Calculated properties

1. NbWTeS3, sheet: DFT (PBEsol) mixing enthalpy ΔH_mix with respect to NbWS4 and NbWTe4 in the same 2D structure 10.79 meV atom⁻¹
2. NbWTe3S, sheet: DFT (PBE) (remark: doubtful: it includes the strain energy of another functional's geometry) mixing enthalpy ΔH_mix with respect to NbWS4 and NbWTe4 in the same 2D structure 27.26 meV atom⁻¹